DFT results

1. Pb3HfZrTiO9 (space group P3m1): PBE0 (remark: doubtful: it includes the strain energy of another functional's geometry) energy of mixing from Pb3Zr2TiO9 and Pb3Hf2TiO9 in the P3m1 structure 0.624 meV/atom